Calculated properties

With DFT-PBEsol, we obtain for CoNiCu$_2$ in No. 47 an energy of formation of 0.13 eV per atom.